Ni5Si3 in P63/mcm | DFT-r2SCAN | ΔHf -0.48 eV per atom